Q: What does r2SCAN give for the (110) surface plane of Cr8Ru (No. 139) (film 6.0 angstroms in thickness) (remark: doubtful: the cells may be in different spin or electronic states, so their differences needn't come from the stated change)?
A: The work function is 4.77 eV.

Task: estimate the r2SCAN+rVV10 result for the (110) surface plane of WMoAl2 (No. 99) (film 4.6 angstroms in thickness).
Answer: work function 4.55 eV